Q: What does transition-state theory on optB88-vdW//r2SCAN+rVV10 give for the reaction [C5H4N]* + Mo(PhEt)2 → [C5H4N]Mo(PhEt)* + PhEt (Mo(PhEt)2 = bis(ethylbenzene)molybdenum) at a full inhibitor layer of pyridine (bound by pyridine → C5H4N* + ½ H2; 4.5 per nm²), less one molecule per cell, on bare TiN(100) (1.78 nm² cell, gas at 10 Pa) (remark: not checked against measurements; a spectator ligand has slipped on or left its metal; a structure isn't fully relaxed; from a constrained structure, not a true saddle; with estimated vibrations)?
A: The log10 of the net rate per site in s⁻¹ at 150 °C, ignoring competing reactions is -21.2, the log10 of the net rate per site in s⁻¹ at 250 °C, ignoring competing reactions is -17.5 and the log10 of the net rate per site in s⁻¹ at 350 °C, ignoring competing reactions is -15.0.

Task: estimate the transition-state theory on HSE06-D3(BJ)//r2SCAN+rVV10 result for the reaction [C2H3O2]* + Mo(NtBu)2(NMe2)2 → NMe2* + [C2H3O2]Mo(NtBu)2(NMe2) (Mo(NtBu)2(NMe2)2 = bis(tert-butylimido)bis(dimethylamido)molybdenum) at a full inhibitor layer of acetic acid (bound by AcOH + NH2* → C2H3O2* + NH3; 4.3 per nm²) on a-Si3N4 with 4.3 NH2/nm² and 4.3 NH/nm² (1.16 nm² supercell, gas pressure 10 Pa) (remark: not checked against measurements; an unconfirmed saddle; crowded by its periodic images; its edge-sharing tetrahedra may be unusually reactive; one patch of a glass that a learned potential made; other bonds change too; the slab has a lower form; with estimated vibrations).
Answer: log10 of the net rate per site in s⁻¹ at 150 °C, ignoring competing reactions -25.1, log10 of the net rate per site in s⁻¹ at 250 °C, ignoring competing reactions -21.3 and log10 of the net rate per site in s⁻¹ at 350 °C, ignoring competing reactions -18.7

Task: estimate the transition-state theory on r2SCAN+rVV10 result for the reaction [C2H3O2]* + CoCp2 → C5H5* + [C2H3O2]Co(C5H5) (CoCp2 = bis(cyclopentadienyl)cobalt) at a full inhibitor layer of acetic acid (bound by AcOH + OH* → C2H3O2* + H2O; 0.7 per nm²) on methylated amorphous SiO2 (a model of SiOCH), with 2.8 Si-CH3 and 1.4 OH per nm² (1.45 nm² cell, gas at 10 Pa) (remark: not checked against measurements; a higher saddle may lie on the way; from a constrained structure, not a true saddle; its electronic state is in doubt; one patch of a glass that a learned potential made; the by-product is still bonded; the slab may have a lower form; with estimated vibrations).
Answer: log10 of the net rate per site in s⁻¹ at 150 °C, ignoring competing reactions -23.6, log10 of the net rate per site in s⁻¹ at 250 °C, ignoring competing reactions -19.1 and log10 of the net rate per site in s⁻¹ at 350 °C, ignoring competing reactions -16.0

Q: What does transition-state theory on r2SCAN+rVV10 give for the reaction O-H* + Hf(NMe2)4 → O-Hf(NMe2)3* + HNMe2 (Hf(NMe2)4 = tetrakis(dimethylamido)hafnium) at a full inhibitor layer of bis(dimethylamino)dimethylsilane (bound by SiMe2(NMe2)2 + H* → SiC4H12N* + C2H7N; 1.8 per nm²) on amorphous Al2O3 surface with an OH density of 7.2 nm⁻² (1.11 nm² supercell, gas pressure 10 Pa) (remark: not checked against measurements; one patch of a glass that a learned potential made; the slab has a lower form; the top may be a constrained point on the way into the layer; with estimated vibrations)?
A: The log10 of the net rate per site in s⁻¹ at 150 °C, ignoring competing reactions is -3.7, the log10 of the net rate per site in s⁻¹ at 250 °C, ignoring competing reactions is -4.3 and the log10 of the net rate per site in s⁻¹ at 350 °C, ignoring competing reactions is -4.8.

Task: estimate the transition-state theory on rev-vdW-DF2//r2SCAN+rVV10 result for the reaction RuCpEt(CO)2 → Ru(C5H5)(CO)2* + Et* (RuCpEt(CO)2 = dicarbonyl(cyclopentadienyl)(ethyl)ruthenium) on bare Cu(111) slab (0.88 nm² supercell, gas pressure 10 Pa) (remark: this method missed its lab check on sticking probabilities; a lower path may exist; the saddle may be that of another motion; with estimated vibrations).
Answer: log10 of the net rate per site in s⁻¹ at 150 °C, ignoring competing reactions -6.2, log10 of the net rate per site in s⁻¹ at 250 °C, ignoring competing reactions -5.4, log10 of the net rate per site in s⁻¹ at 350 °C, ignoring competing reactions -5.4 and log10 of the net rate per site in s⁻¹ at 450 °C, ignoring competing reactions -6.4

Q: What does transition-state theory on rev-vdW-DF2//r2SCAN+rVV10 give for the reaction Ti(NMe2)4 → C8H23N4Ti* + H* (by C-H scission; Ti(NMe2)4 = tetrakis(dimethylamido)titanium) at a full inhibitor layer of aniline (bound by aniline → C6H6N* + ½ H2; 1.9 per nm²), less one molecule per cell, on bare Ru(0001) slab (1.57 nm² supercell, gas pressure 10 Pa) (remark: not checked against measurements; with estimated vibrations)?
A: The log10 of the net rate per site in s⁻¹ at 150 °C, ignoring competing reactions is 4.2, the log10 of the net rate per site in s⁻¹ at 250 °C, ignoring competing reactions is 4.2 and the log10 of the net rate per site in s⁻¹ at 350 °C, ignoring competing reactions is 4.1.

Task: estimate the transition-state theory on HSE06-D3(BJ)//r2SCAN+rVV10 result for the reaction Hf(NMe2)4 → HfC8H24N4(H)* (in which the surface's O-H bond parts, with what it took from the surface in brackets; Hf(NMe2)4 = tetrakis(dimethylamido)hafnium) at a full inhibitor layer of acetylacetone (enol) (bound by Hacac + OH* → C5H7O2* + H2O; 3.3 per nm²) on amorphous HfO2 surface with an OH density of 6.7 nm⁻² (1.19 nm² supercell, gas pressure 10 Pa) (remark: not checked against measurements; one patch of a glass that a learned potential made; the product can fall back, so it assumes a further step that takes 1 s; with estimated vibrations).
Answer: log10 of the net rate per site in s⁻¹ at 150 °C, ignoring competing reactions -17.7, log10 of the net rate per site in s⁻¹ at 250 °C, ignoring competing reactions -18.3 and log10 of the net rate per site in s⁻¹ at 350 °C, ignoring competing reactions -18.7

Task: estimate the transition-state theory on rev-vdW-DF2//r2SCAN+rVV10 result for the reaction [C3H7O]* + HfCl4 → Cl* + [C3H7O]HfCl3 at a full inhibitor layer of isopropanol (bound by iPrOH → C3H7O* + ½ H2; 4.0 per nm²) on bare W(110) slab (1.48 nm² supercell, gas pressure 10 Pa) (remark: not checked against measurements; a higher saddle may lie on the way; an unconfirmed saddle; the separated products may be too high; with estimated vibrations).
Answer: log10 of the net rate per site in s⁻¹ at 150 °C, ignoring competing reactions -14.0, log10 of the net rate per site in s⁻¹ at 250 °C, ignoring competing reactions -11.5 and log10 of the net rate per site in s⁻¹ at 350 °C, ignoring competing reactions -9.8